1. PdP₂O₆ (#53), +3% strain along [100], no Poisson relaxation: DFT-r2SCAN lowest optical phonon at the zone centre (negative if imaginary) 52.77 cm⁻¹
2. Ta₂W₂Ag (#139): vdW-DF2 (remark: doubtful: it relaxed to a cell whose proportions differ from the given one's by over 8%) volume 18.7 Å³ per atom
3. Na₂TlNbO₄ (#121): DFT-PBEsol hole mass (harmonic mean over directions) 2.032 m_e
4. IrSbP (P21/c), +3% biaxial strain in the (001) plane: r2SCAN+SOC energy relative to the unstrained cell 36.89 meV/atom, mean in-plane stress, positive in tension 9.941 GPa
5. MgCu₂GeTe₄ (#121), biaxial ε∥ = +3%, (001) plane: DFT-r2SCAN strain normal to the (001) plane -3.682 %
6. Ag₂AlBO₄ (#82): DFT (LDA) (remark: doubtful) hole mass (harmonic mean over directions) 3.925 m_e
7. AgHg2Ga (R3m): DFT-r2SCAN energy of formation 0.11 eV per atom
8. Ag3Cu (Pmm2): PET-OMAD-S (machine-learned potential) lowest optical phonon at the zone centre (negative if imaginary) 73.63 cm⁻¹
9. Hf₂Sb (#139): rMS-RPBEl volume 21.5 Å³ per atom
10. magnesium sesquicarbide (Mg₂C₃) (#58), sheared by +4.5% between the [001] and [010] axes: DFT-PBEsol theoretical band gap 1.59 eV
11. MgFe₂O₃ (#12): optB88-vdW (remark: not the ground state) net moment 0.00 μB per atom
12. Hf3Fe2CoPt6 (C2/m): r2SCAN+rVV10 density of states within about 0.4 eV of the Fermi level 0.494 states/eV per atom, spin polarisation near the Fermi level -56.96 %, largest spin moment on one atom 2.658 μB